First-principles data

GeSe2 [I-42d, No. 122], Co atom occupying a Ge lattice site (CoGe), on 1 of 10 sublattice sites by r2SCAN meta-GGA -> net magnetic moment of the simulation cell (spin only) 3 μ_B, maximum spin magnetic moment on a single atom 1.942 μ_B
wurtzite-derived MoZn3N4, O atom occupying a N lattice site (ON) (site 2 of 3), on 1 of 16 sublattice sites by DFT (PBEsol) -> net magnetic moment of the simulation cell (spin only) 0.914 μ_B, maximum spin magnetic moment on a single atom 0.302 μ_B
Cd6SSe2Te3 [Pmm2, No. 25], As atom occupying a Se lattice site (AsSe), on 1 of 4 sublattice sites by HSE06 hybrid DFT (remark: doubtful) -> net magnetic moment of the simulation cell (spin only) 0.000 μ_B, maximum spin magnetic moment on a single atom 0.000 μ_B
AlInCdSe4 [I-4, No. 82], P atom occupying a Se lattice site (PSe), on 1 of 20 sublattice sites by DFT-LDA -> net magnetic moment of the simulation cell (spin only) 1 μ_B, maximum spin magnetic moment on a single atom 0.648 μ_B
Cs2TeCl4I2 [I4/m], neutral Te-on-I antisite, 36-atom cell by DFT-LDA -> net magnetic moment of the simulation cell (spin only) 1.001 μ_B, maximum spin magnetic moment on a single atom 0.406 μ_B
ScGa2Al3N6 [P3m1], S substituting for N (site 4 of 6), 1 in 18 by DFT (PBEsol) (remark: doubtful: the moment doesn't fit the electron count, so bands are partly filled on this k-mesh) -> net magnetic moment of the simulation cell (spin only) 0.886 μ_B, maximum spin magnetic moment on a single atom 0.083 μ_B
Y2VO5 [C2/c], P substituting for V, 1 in 4 by r2SCAN meta-GGA -> net magnetic moment of the simulation cell (spin only) 4 μ_B, maximum spin magnetic moment on a single atom 1.160 μ_B
Y2O2BrI [P4mm, No. 99], Te atom occupying a Br lattice site (TeBr), on 1 of 4 sublattice sites by DFT-LDA -> net magnetic moment of the simulation cell (spin only) 0.999 μ_B
Ba6Ni5O15 [R32], Pt substituting for Ni (site 2 of 3), 1 in 5 by r2SCAN meta-GGA -> net magnetic moment of the simulation cell (spin only) 2.001 μ_B, maximum spin magnetic moment on a single atom 1.611 μ_B
ScNaCs₂H₆ [Fm3̄m, No. 225], neutral sodium on the scandium site, 40-atom supercell by SCAN+rVV10 -> net magnetic moment of the simulation cell (spin only) 2 μ_B, maximum spin magnetic moment on a single atom 0.129 μ_B
Sr2H3NO6 [P-62m, No. 189], K atom occupying a Sr lattice site (KSr), on 1 of 4 sublattice sites by PBEsol+D3(BJ) -> net magnetic moment of the simulation cell (spin only) 1 μ_B, maximum spin magnetic moment on a single atom 0.053 μ_B
Hf2Pt2S3Se5, As substituting for S (site 1 of 3) in a sheet, 1 in 9 by DFT (PBEsol) -> net magnetic moment of the simulation cell (spin only) 1 μ_B, maximum spin magnetic moment on a single atom 0.304 μ_B